formula  space group  method  result
CaMg₅Sb₄  I4̄m2, tetragonal  r2SCAN+rVV10  ρ 3.77 g cm⁻³; energy relative to the most stable decomposition products 130 meV per atom; E_coh per atom 2.80 eV atom⁻¹
ThAu₂Si₂  I4/mmm, tetragonal  linear response in PBEsol  electron-phonon coupling strength 0.42
LuGaC  Cmcm, orthorhombic  r2SCAN  average volume per atom 15.0 Å^3/atom
Mg₂PtAl  P6₃/mmc, hexagonal  r2SCAN  heat of formation -0.76 eV atom⁻¹
CuMo₃Te₄  P1̄, triclinic  r2SCAN  magnetization M 0.00 μB per atom
WNiOs₂  Cmcm, orthorhombic  r2SCAN  magnetization M 0.00 μB per atom
BeSi₂CN₂  Cm, monoclinic  r2SCAN  calculated energy band gap 2.52 eV
Ge₂SiO₄(BO₃)  P1, triclinic  r2SCAN+rVV10  energy relative to the most stable decomposition products 129 meV per atom